DFT results

Formula; Case; Theory; Remark; Result
Al2O3 on InGaZn4O7 (both amorphous); "O atom (bonded to 1 H at 0.99 Å, 1 Zn at 1.97 Å and 1 In at 2.16 Å; bonded to the added H; 6.3 Å into the amorphous InGaZn4O7 from the interface) at N on O's site with added H (charge +3; spin moment 1 μB; 5.8 Å into the amorphous InGaZn4O7 from the interface) in a stack"; PBEsol ΔSCF on HSE06 geometries; "atoms' shifts narrowly missed their lab check; one small model of the interface; includes a wider rearrangement of the stack; atoms move off their sites"; "O 1s binding energy shift due to initial-state effects, relative to the line averaged over the interior of the amorphous InGaZn4O7 before the defect is introduced 0.89 eV; ΔBE(O 1s), final-state component, w.r.t. avg. BE inside defect-free a-InGaZn4O7 0.68 eV"
pristine iridium (111) substrate; "O atom (in C2CoNO3; bonded to C; O-C 1.14 Å) of reacted Co(CO)3(NO) (split into C2CoNO3 (on Ir) and CO (on Ir)), adsorbed at an areal density of 0.98/nm²"; r²SCAN ΔSCF on r²SCAN+rVV10 geometries; "not checked against measurements; other products may be lower"; O 1s BE shift, initial-state part (adsorbate-free surface WF added, reference: O bonded to C in gas-phase Co(CO)3(NO)) 0.18 eV